| crystal | space group | system | method | remark | result | measured |
|---|---|---|---|---|---|---|
| TaS2 | - | neutral sulfur vacancy defect in a sheet, 36-atom cell, S-rich | optB88-vdW | doubtful: it includes the strain energy of another functional's geometry | defect formation energy 2.3 eV | - |
| Hf2Si3C5 | No. 156 | neutral silicon vacancy defect (site 3 of 3), 30-atom cell | r²SCAN | - | net spin moment of the cell 2 μB; largest spin moment on one atom 0.394 μB | - |
| Sb2Te3(0 1 0) slab | No. 71 | 6.3 Å film | GGA-PBEsol | doubtful | density of states within about 0.2 eV of the Fermi level 0.587 states/eV per atom | - |
| KNa2Cl3 | Immm | (010) surface, 11.8 Å film | PET-OMat-S (machine-learned potential) | - | surface energy 0.1 J/m2 | - |
| HfNiGeSi(1 0 0) slab | No. 31 | 3.9 Å film | MACE-MPA-0 (machine-learned potential) | - | surface energy 1.3 J/m2 | - |
| SnGe2SeTe2 | No. 156 | - | GGA-PBE | - | mean electron mass 0.32 m_e | - |
| In3GaAs3P | No. 38 | - | GGA-PBEsol | - | volume 26 Å³/atom | - |
| gamma-MgH2 | - | neutral hydrogen vacancy defect, 24-atom cell, H-rich | GGA-PBE | - | defect formation energy 1.3 eV | - |
| thortveitite-type In2Si2O7(1 1 0) slab | - | 15.7 Å film | HSE06@PBE | - | ionization energy 8.6 eV | - |
| Ga-I | - | under +2.4% of biaxial strain in the (100) plane | DFT-LDA | doubtful: it relaxed to a cell whose proportions differ from the given one's by over 8% | density of states within about 0.4 eV of the Fermi level 0.296 states/eV per atom | - |
| diamond cubic Si(1 1 1) slab | No. 227 | 9.4 Å film, hydrogen-capped | LAK | - | computed band gap 1.7 eV | bulk Si (diamond structure, Fd-3m): band gap 1.1 eV (0 K) |
| PtSe2 | - | sheet | revPBE | - | ionization energy 5.6 eV | - |
| SnGe5Si2 | No. 8 | - | GGA-PBE | - | lattice constant a 8.206 Å; lattice constant b 8.201 Å; lattice constant c 7.078 Å; β of the conventional cell 125.3 ° | - |
| Ti2SnN3Br | P4/mmm | - | GGA-PBEsol | - | volume 13 Å³/atom | - |
| cubic Na2S(1 1 0) slab | - | 13.9 Å film | GGA-PBE | - | electron affinity 2.3 eV | - |
| SnPtS4 | No. 10 | - | DFT-LDA | doubtful: it includes the strain energy of another functional's geometry | energy of formation -0.6 eV/atom | - |
| alpha-GeSe | Pnma | sheet, 2 layers | rev-vdW-DF2 | doubtful | cleavage energy 0.5 J/m2 | - |
| tetragonal PbO | - | two-dimensional structure, 5 layers | GGA-PBEsol | - | ionization energy 4.0 eV | - |
| GeSi7 | No. 35 | - | HSE06@PBE | - | computed smallest direct gap 0.942 eV | - |
| SrPtSi | No. 198 | - | PW91 | - | density of states within about 0.4 eV of the Fermi level 0.262 states/eV per atom | - |
| TaNb2Si6 | No. 21 | - | GGA-PBE | - | volume 15 Å³/atom | - |
| Be2Ge2As3P | No. 6 | - | GGA-PBE | - | mean distance from As to its 4 nearest neighbours 2.402 Å; mean distance from P to its 4 nearest neighbours 2.240 Å | - |
| MgGeNSb | No. 156 | - | GGA-PBEsol | - | density of states within about 0.4 eV of the Fermi level 0.107 states/eV per atom | - |
| KRb3SeS4 | No. 160 | - | GGA-PBE | - | density 2.696 g/cm³; mean distance to the nearest neighbour 2.813 Å; lattice constant a 9.543 Å; lattice constant c 11.78 Å; mean distance from Rb to its 7 nearest neighbours 3.445 Å; mean distance from K to its 7 nearest neighbours 3.405 Å | - |
| BaSrCd4P4 | C2/m | - | GGA-PBEsol | - | computed band gap 0.8 eV | - |
| zincblende CdS(1 1 0) slab | - | 16.5 Å film | HSEsol | - | ionization energy 6.7 eV | CdS (phase not stated): ionisation energy 6.7 eV (single crystal, (110) face, 1x1 surface) |
| ZrSnSiGeO8 | Pmmm | - | HSE06@PBE | - | computed band gap 3.2 eV | - |
| Pt3Pd2 | C2/m | (001) surface, 13.1 Å film | WC | doubtful: it includes the strain energy of another functional's geometry | surface energy 2.1 J/m2 | - |
| Si6Sn5Ge | No. 157 | - | GFN1-xTB (tight binding) | - | bulk modulus 72 GPa | - |
| Cd2STe | P3m1 | (11-20) surface, 6.5 Å film | PBE+D3(BJ) | doubtful: it includes the strain energy of another functional's geometry | surface energy 0.4 J/m2 | - |
| FeNiB2(0 1 0) slab | No. 11 | 4.5 Å film | GGA-PBEsol | doubtful | density of states within about 0.2 eV of the Fermi level 0.663 states/eV per atom | - |
| InGaP2 | No. 156 | - | r²SCAN | - | volume 23 Å³/atom | - |